* aqueous conversion of [Ti(SO4)2(H2O)4] (pentagonal bipyramidal, singlet, ligand bound by 3 sulfuryl O) to [Ti(HSO4)(SO4)(OH)(H2O)3] (octahedral, singlet, ligand bound by 2 sulfuryl O, protonated at sulfuryl O), balanced by liquid water; ligand, in any protonation state: sulfate: r2SCAN-D4/SMD//B3LYP-D4 with no outer waters (remark: not checked against measurements) standard Gibbs energy change (ΔG°, 25 °C) -10.6 kJ mol⁻¹
* the aqueous conversion of [Mn(C3H2O4)(H2O)4]⁺ (octahedral, quintet, ligand bound by 2 carboxyl O) to [Mn(C3H3O4)(OH)(H2O)4]⁺ (octahedral, quintet, ligand bound by 1 carboxyl O, protonated at carboxyl O), balanced by liquid water; ligand, in any protonation state: malonate: PBE0-D3(BJ)/SMD//B3LYP-D4 with no outer waters (remark: not checked against measurements) standard Gibbs energy change (ΔG°, 25 °C) 26.4 kJ mol⁻¹
* aqueous conversion of [TeOCl(OH)2(H2O)]⁻ (distorted square pyramidal, singlet) to [TeOCl(OH)2]⁻ (seesaw, singlet), balanced with H2O(l): ωB97M-V/SMD//B3LYP-D4 with no outer waters (remark: not checked against measurements) standard Gibbs energy change (ΔG°, 25 °C) -15.2 kJ mol⁻¹
* aqueous conversion of [Ru(C6H4O2)2(OH)(H2O)]²⁻ (octahedral, doublet, ligand bound by 4 phenolic O) to [Ru(C6H4O2)2(OH)(H2O)2]²⁻ (octahedral, doublet, ligand bound by 3 phenolic O), balanced by liquid water; ligand, in any protonation state: catecholate: LC-ωPBE-D3(BJ)/SMD//B3LYP-D4 with no outer waters (remark: not checked against measurements) standard Gibbs energy change (ΔG°, 25 °C) 37.4 kJ mol⁻¹
* the aqueous conversion of [FeI(H2O)5]⁺ (octahedral, quintet) to [FeI(H2O)4]⁺ (trigonal bipyramidal, quintet), balanced by liquid water: r2SCAN-D4/SMD//B3LYP-D4 with no outer waters (remark: not checked against measurements) standard Gibbs energy change (ΔG°, 25 °C) 6.7 kJ mol⁻¹
* aqueous conversion of [Ce(C3H2O4)2(H2O)4]⁻ (square antiprismatic, doublet, ligand bound by 4 carboxyl O) to [Ce(C3H2O4)2(H2O)3]⁻ (pentagonal bipyramidal, doublet, ligand bound by 4 carboxyl O), balanced by liquid water; ligand, in any protonation state: malonate: ωB97M-V/SMD//B3LYP-D4 with no outer waters (remark: not checked against measurements) standard Gibbs energy change (ΔG°, 25 °C) 4.6 kJ mol⁻¹
* the aqueous conversion of [ZnBr2(H2O)2] (tetrahedral, singlet) to [ZnBr2(H2O)4] (octahedral, singlet), balanced by liquid water: ωB97M-V/SMD//B3LYP-D4 with no outer waters (remark: not checked against measurements) standard Gibbs energy change (ΔG°, 25 °C) 28.0 kJ mol⁻¹
* aqueous conversion of [Pb(C6H6O7)(H2O)5] (distorted pentagonal pyramidal, singlet, ligand bound by 1 carboxyl O, protonated at alcohol O and carboxyl O) to [Pb(C6H6O7)(H2O)3] (square pyramidal, singlet, ligand bound by 1 alcohol OH and 1 carboxyl O, protonated at carboxyl O and coordinated alcohol O), balanced by liquid water; ligand, in any protonation state: citrate: LC-ωPBE-D3(BJ)/SMD//B3LYP-D4 with no outer waters (remark: not checked against measurements) standard Gibbs energy change (ΔG°, 25 °C) -17.4 kJ mol⁻¹